Formula & Case & Theory & Remark & Average bond length for the stretching mode [Å] \\
\hline
α-cristobalite SiO$_{2}$(101) surface with 4.9 single silanol groups per nm² & band of the O-H stretch of hydrogen-bonded OH bonded to Si (one mode per cell) at the reacting site after the step O-SiMe3* + InMe3 → O-InMe2* + SiMe4 (earlier: SiMe3(NMe2) binds at O-H and loses NMe2 as HNMe2), 1.6 nm² cell & DFT (PBEsol) & another conformer than in r2SCAN+rVV10; the product may have lower forms & 1.003 \\